Calculated properties

orthorhombic SrGe₂Se₃ (Immm)
functional: PET-OMAD-S (machine-learned potential)
volume: 24.6 Å³/atom

orthorhombic GaIn₂P₂As (Immm)
functional: r²SCAN
volume: 20.1 Å³/atom

tetragonal Nb₃B₂ (P4/mbm)
functional: r²SCAN
volume: 12.7 Å³/atom

trigonal Co₃PdPt₂ (P3m1)
functional: HSE06
volume: 13.9 Å³/atom